{"formula": "WMoN2", "sg": "Pmm2", "xc": "vdW-DF-cx", "minimum optical phonon frequency ω_min at the Γ point (imaginary modes negative) [cm^-1]": 114.9}
{"formula": "YLuF6", "sg": "P2/m", "xc": "r²SCAN", "minimum optical phonon frequency ω_min at the Γ point (imaginary modes negative) [cm^-1]": -30.74, "average electronic part of the relative permittivity": 2.310, "static refractive index n(0) averaged over directions": 1.520}
{"formula": "CrWMo2O12", "sg": "Imm2", "xc": "PET-MAD-S 1.6 (machine-learned potential)", "remark": "doubtful: it relaxed to a cell whose proportions differ from the given one's by over 8%", "minimum optical phonon frequency ω_min at the Γ point (imaginary modes negative) [cm^-1]": -335.3}
{"formula": "RbNbSe3", "sg": "Amm2", "xc": "GGA-PBEsol", "minimum optical phonon frequency ω_min at the Γ point (imaginary modes negative) [cm^-1]": 55.33}
{"formula": "tetragonal BaTiO3", "sg": "P4mm", "case": "-3% biaxial strain in the (100) plane", "xc": "DFT-LDA", "remark": "doubtful", "minimum optical phonon frequency ω_min at the Γ point (imaginary modes negative) [cm^-1]": -227.3}
{"formula": "Sc2InN3", "sg": "P-3m1", "xc": "SevenNet-0 (machine-learned potential)", "minimum optical phonon frequency ω_min at the Γ point (imaginary modes negative) [cm^-1]": 123.5}
{"formula": "cubic Ba2YTaO6", "xc": "GGA-PBE", "minimum optical phonon frequency ω_min at the Γ point (imaginary modes negative) [cm^-1]": -86.21, "average electronic part of the relative permittivity": 4.607, "static refractive index n(0) averaged over directions": 2.146, "double refraction (n_e − n_o)": 0.000}
{"formula": "TaNbC2", "sg": "R-3m", "case": "under 1.5 GPa pressure", "xc": "GGA-PBEsol", "minimum optical phonon frequency ω_min at the Γ point (imaginary modes negative) [cm^-1]": 110.5}
{"formula": "WC-type ZrTe", "case": "ε_biax = +1.5% in the (0001) plane, all other strains zero", "xc": "GGA-PBE", "minimum optical phonon frequency ω_min at the Γ point (imaginary modes negative) [cm^-1]": 187.5}
{"formula": "Sb2Te3", "sg": "R-3m", "case": "(0001)-plane biaxial strain: +2%", "xc": "PET-OMat-S+D3(BJ) (machine-learned potential)", "minimum optical phonon frequency ω_min at the Γ point (imaginary modes negative) [cm^-1]": 51.99}
{"formula": "Zr3C", "sg": "P6322", "xc": "DFT-LDA", "minimum optical phonon frequency ω_min at the Γ point (imaginary modes negative) [cm^-1]": 58.10}
{"formula": "AgAlTe2O8", "sg": "P2/c", "xc": "PET-MAD-S 1.6 (machine-learned potential)", "minimum optical phonon frequency ω_min at the Γ point (imaginary modes negative) [cm^-1]": 74.07}
{"formula": "HfSSe", "sg": "P2/m", "case": "(100)-plane biaxial strain: +1.5%", "xc": "rev-vdW-DF2", "minimum optical phonon frequency ω_min at the Γ point (imaginary modes negative) [cm^-1]": 38.72}
{"formula": "orthorhombic MgSiN2", "sg": "Pna21", "case": "+1.2% biaxial strain in the (010) plane", "xc": "GGA-PBEsol", "minimum optical phonon frequency ω_min at the Γ point (imaginary modes negative) [cm^-1]": 207.3, "average electronic part of the relative permittivity": 4.440}
{"formula": "RbAgF3", "sg": "Pm-3m", "xc": "SevenNet-0 (machine-learned potential)", "minimum optical phonon frequency ω_min at the Γ point (imaginary modes negative) [cm^-1]": 66.54}
{"formula": "2H-WSe2", "case": "(0001)-plane biaxial strain: +2%", "xc": "PBE+D3(BJ)", "minimum optical phonon frequency ω_min at the Γ point (imaginary modes negative) [cm^-1]": 25.47}